Calculated properties

1. ordered Ba₀.₂Ca₀.₈Se [C2/m]: r²SCAN+rVV10 average phonon frequency of the Ba atoms 101 1/cm, average phonon frequency of the Ca atoms 169 1/cm, average phonon frequency of the Se atoms 125 1/cm
2. Cu1 In1 S1 Te1 [Cc]: r²SCAN+rVV10 average phonon frequency of the Cu atoms 117 1/cm, average phonon frequency of the In atoms 119 1/cm, average phonon frequency of the Te atoms 117 1/cm, average phonon frequency of the S atoms 259 1/cm
3. C1 N2 O1 Sr2 [R3̄m]: DFT-r2SCAN average phonon frequency of the Sr atoms 135 1/cm, average phonon frequency of the C atoms 852 1/cm, average phonon frequency of the O atoms 274 1/cm, average phonon frequency of the N atoms 559 1/cm
4. As1 Ba2 N1 Zn1 [P2₁/m]: r²SCAN+rVV10 average phonon frequency of the Ba atoms 90 1/cm, average phonon frequency of the Zn atoms 161 1/cm, average phonon frequency of the As atoms 130 1/cm, average phonon frequency of the N atoms 339 1/cm
5. Ag2 Fe1 Ge1 S4 [I4̄]: DFT-r2SCAN average phonon frequency of the Ag atoms 68 1/cm, average phonon frequency of the Fe atoms 177 1/cm, average phonon frequency of the Ge atoms 201 1/cm, average phonon frequency of the S atoms 253 1/cm
6. Sb3 Sr5 [P6₃/mcm]: r²SCAN+rVV10 average phonon frequency of the Sr atoms 98 1/cm, average phonon frequency of the Sb atoms 94 1/cm
7. K2NaAlAs2 [Ibam]: r²SCAN+rVV10 average phonon frequency of the K atoms 107 1/cm, average phonon frequency of the Na atoms 182 1/cm, average phonon frequency of the Al atoms 270 1/cm, average phonon frequency of the As atoms 136 1/cm
8. In2 O7 Pt2 [Fd3̄m]: DFT-r2SCAN average phonon frequency of the Pt atoms 213 1/cm, average phonon frequency of the In atoms 154 1/cm, average phonon frequency of the O atoms 505 1/cm
9. pentavanadium octasulfide [C2/m]: DFT-r2SCAN average phonon frequency 252 1/cm, Debye temperature from the mean phonon frequency 483 K, widest phononic band gap 40 1/cm, ZPE 46.8 meV/atom, isochoric specific heat capacity (298 K) 0.556 J g⁻¹ K⁻¹
10. Ge2 Li4 N6 Sr3 [C2/m]: DFT-r2SCAN average phonon frequency of the Li atoms 426 1/cm, average phonon frequency of the Sr atoms 125 1/cm, average phonon frequency of the Ge atoms 260 1/cm, average phonon frequency of the N atoms 443 1/cm
11. Ag1 Al2 Cu1 Te4 [I4̄2m]: r²SCAN+rVV10 average phonon frequency of the Ag atoms 87 1/cm, average phonon frequency of the Cu atoms 127 1/cm, average phonon frequency of the Al atoms 272 1/cm, average phonon frequency of the Te atoms 113 1/cm
12. Ge2Se3S [Cm]: r²SCAN+rVV10 average phonon frequency of the Ge atoms 203 1/cm, average phonon frequency of the Se atoms 138 1/cm, average phonon frequency of the S atoms 240 1/cm
13. NaLa2RuO6 [P21/c]: DFT-r2SCAN average phonon frequency of the Na atoms 258 1/cm, average phonon frequency of the La atoms 123 1/cm, average phonon frequency of the Ru atoms 262 1/cm, average phonon frequency of the O atoms 391 1/cm
14. C1 La2 N2 O4 Si1 [P2₁/c]: DFT-r2SCAN average phonon frequency of the La atoms 127 1/cm, average phonon frequency of the Si atoms 599 1/cm, average phonon frequency of the C atoms 864 1/cm, average phonon frequency of the O atoms 453 1/cm, average phonon frequency of the N atoms 560 1/cm
15. ordered MgTe₀.₂₅Se₀.₅S₀.₂₅ [P4̄m2]: r²SCAN+rVV10 average phonon frequency of the Mg atoms 246 1/cm, average phonon frequency of the Te atoms 98 1/cm, average phonon frequency of the Se atoms 134 1/cm, average phonon frequency of the S atoms 228 1/cm
16. tungsten sulfoselenide [P3̄m1]: r²SCAN+rVV10 average phonon frequency of the W atoms 172 1/cm, average phonon frequency of the Se atoms 207 1/cm, average phonon frequency of the S atoms 329 1/cm
17. Mn1 O8 Sb2 Sn1 [Cmmm]: r²SCAN+U average phonon frequency of the Mn atoms 213 1/cm, average phonon frequency of the Sn atoms 209 1/cm, average phonon frequency of the Sb atoms 232 1/cm, average phonon frequency of the O atoms 455 1/cm
18. C₅H₁₀N₂O [Cc]: r²SCAN+rVV10 average phonon frequency of the C atoms 831 1/cm, average phonon frequency of the H atoms 1634 1/cm, average phonon frequency of the O atoms 382 1/cm, average phonon frequency of the N atoms 749 1/cm
19. Y4IrIn [F-43m]: DFT-r2SCAN average phonon frequency of the Y atoms 124 1/cm, average phonon frequency of the Ir atoms 88 1/cm, average phonon frequency of the In atoms 97 1/cm
20. Mn(N2H5)2(SO4)2 [P-1]: r²SCAN+U+rVV10 average phonon frequency of the Mn atoms 180 1/cm, average phonon frequency of the N atoms 693 1/cm, average phonon frequency of the H atoms 1802 1/cm, average phonon frequency of the S atoms 674 1/cm, average phonon frequency of the O atoms 492 1/cm
21. chalcopyrite copper indium telluride: r²SCAN+rVV10 average phonon frequency of the Cu atoms 124 1/cm, average phonon frequency of the In atoms 116 1/cm, average phonon frequency of the Te atoms 115 1/cm
22. Gd1 S3 Sc1 [Pnma]: DFT-r2SCAN average phonon frequency of the Gd atoms 94 1/cm, average phonon frequency of the Sc atoms 220 1/cm, average phonon frequency of the S atoms 231 1/cm
23. Ge2 Hf1 O7 Sr1 [C2]: DFT-r2SCAN average phonon frequency of the Sr atoms 142 1/cm, average phonon frequency of the Hf atoms 161 1/cm, average phonon frequency of the Ge atoms 306 1/cm, average phonon frequency of the O atoms 459 1/cm
24. ferric hypophosphite [R3̄]: r²SCAN+rVV10 average phonon frequency of the Fe atoms 240 1/cm, average phonon frequency of the H atoms 1419 1/cm, average phonon frequency of the P atoms 500 1/cm, average phonon frequency of the O atoms 469 1/cm
25. Cs2 O6 Pu1 Sr1 [Fm3̄m]: DFT-r2SCAN average phonon frequency of the Cs atoms 78 1/cm, average phonon frequency of the Sr atoms 127 1/cm, average phonon frequency of the Pu atoms 180 1/cm, average phonon frequency of the O atoms 329 1/cm
26. Ag2BeSnSe4 [I-42m]: r²SCAN+rVV10 average phonon frequency of the Ag atoms 75 1/cm, average phonon frequency of the Be atoms 421 1/cm, average phonon frequency of the Sn atoms 138 1/cm, average phonon frequency of the Se atoms 149 1/cm
27. Ag1 B1 O4 Zn2 [I4̄2m]: DFT-r2SCAN average phonon frequency of the Ag atoms 97 1/cm, average phonon frequency of the Zn atoms 176 1/cm, average phonon frequency of the B atoms 793 1/cm, average phonon frequency of the O atoms 495 1/cm
28. B2 N4 Sr3 [Pm3̄m]: DFT-r2SCAN average phonon frequency of the Sr atoms 124 1/cm, average phonon frequency of the B atoms 767 1/cm, average phonon frequency of the N atoms 471 1/cm
29. Rb2Sn(IO3)6 [R-3]: DFT-r2SCAN average phonon frequency of the Rb atoms 83 1/cm, average phonon frequency of the Sn atoms 202 1/cm, average phonon frequency of the I atoms 193 1/cm, average phonon frequency of the O atoms 407 1/cm
30. lithium manganate(V) [Pmn2₁]: r²SCAN+U average phonon frequency of the Li atoms 412 1/cm, average phonon frequency of the Mn atoms 360 1/cm, average phonon frequency of the O atoms 437 1/cm
31. monoclinic double perovskite Sr₂SmNbO₆: DFT-r2SCAN average phonon frequency of the Sr atoms 129 1/cm, average phonon frequency of the Sm atoms 146 1/cm, average phonon frequency of the Nb atoms 246 1/cm, average phonon frequency of the O atoms 376 1/cm
32. BaSnO2 [P21/c]: DFT-r2SCAN average phonon frequency of the Ba atoms 89 1/cm, average phonon frequency of the Sn atoms 148 1/cm, average phonon frequency of the O atoms 325 1/cm